Calculated properties

## cubic hafnium(IV) oxide (Fm-3m)
LDA results
calculated band gap: 3.63 eV
experimental value: HfO2 (phase not stated): band gap 5.65 eV (indirect)